Computed values

GGA-PBEsol gives a neutral selenium-on-lead antisite defect (next to 6 Se) in ordered PbS0.5Se0.5 (Pmmm, no. 47) (24 atoms per supercell) a calculated energy gap between occupied and unoccupied states of 0.000 eV.
HSE06 hybrid DFT gives zinc on the molybdenum site in MoO3-II (P21/m, no. 11) (with 25% zinc) a calculated energy gap between occupied and unoccupied states of 1.460 eV, a net magnetic moment of the simulation cell (spin only) of 4 Bohr magnetons and a largest atomic spin magnetic moment of 1.619 Bohr magnetons.
TASK gives indium on the strontium site in cubic perovskite TiSrO3 (on 1 of 8 sublattice sites) a calculated energy gap between occupied and unoccupied states of 1.181 eV.
r2SCAN+rVV10 gives niobium on the ruthenium site in FeSi-type RuSi (on 1 of 16 sublattice sites) a calculated energy gap between occupied and unoccupied states of 0.000 eV.
GGA-PBEsol gives neutral interstitial oxygen in PtBaTe (P63/mmc, no. 194) (24 atoms per supercell) a calculated energy gap between occupied and unoccupied states of 0.000 eV.
SCAN0 gives a neutral vacancy on the gallium sublattice (site 2 of 7) in Ga7As6Sb (Cm, no. 8) (42 atoms per supercell) (remark: doubtful: the step to a band edge, which was taken from another method's bands, may not hold here) a calculated energy gap between occupied and unoccupied states of 0.000 eV.
r2SCAN+rVV10 gives selenium on the arsenic site in Rb2AsP2 (Fmmm, no. 69) (on 1 of 6 sublattice sites) a calculated energy gap between occupied and unoccupied states of 0.139 eV.
CAM-B3LYP gives a neutral N vacancy (site 2 of 8) in GaAl4B3N8 (Cm) (32-atom cell) a calculated energy gap between occupied and unoccupied states of 3.521 eV, a net magnetic moment of the simulation cell (spin only) of 1 Bohr magnetons and a largest atomic spin magnetic moment of 0.152 Bohr magnetons.
r2SCAN+D3(BJ)+SOC gives Sr2ZnAsBi (Cmc21) a calculated energy gap between occupied and unoccupied states of 0.200 eV.
HSE06 hybrid DFT predicts that a neutral vacancy on the silicon sublattice (site 13 of 14) in ordered Sn0.0625Ge0.0625Si0.875 (Cm, no. 8) (48 atoms per supercell) has a calculated energy gap between occupied and unoccupied states of 0.000 eV.
AM05 predicts that AlSc4Y2N7 (R-3m, no. 166) has a calculated energy gap between occupied and unoccupied states of 0.000 eV.
mBEEF predicts that a neutral niobium interstitial in Mn3Nb6O11 (P-3m1, no. 164) (40 atoms per supercell) (remark: not the ground state; doubtful: the moment doesn't fit the electron count, so bands are partly filled on this k-mesh) has a calculated energy gap between occupied and unoccupied states of 0.000 eV.
HSEsol gives a neutral As vacancy in GaAl3P3As (Pm) (32-atom cell) a calculated energy gap between occupied and unoccupied states of 0.000 eV.
DFT-LDA predicts that Pd substituting for Ir in TiFeIrGa (F-43m) (1 in 8) (remark: doubtful: the moment doesn't fit the electron count, so bands are partly filled on this k-mesh) has a calculated energy gap between occupied and unoccupied states of 0.000 eV.
HSE06 hybrid DFT gives a neutral vacancy on the oxygen sublattice (site 1 of 2) in H3CuZnO3Cl (P21/m, no. 11) (36 atoms per supercell) a calculated energy gap between occupied and unoccupied states of 2.275 eV, a net magnetic moment of the simulation cell (spin only) of 2 Bohr magnetons and a largest atomic spin magnetic moment of 0.761 Bohr magnetons.
HSE06 hybrid DFT predicts that Nb substituting for Ca in CaF2 (Fm-3m) (7.69% Nb) (remark: doubtful: the cell's symmetry or starting geometry may have kept it from a lower structure) has a calculated energy gap between occupied and unoccupied states of 1.644 eV.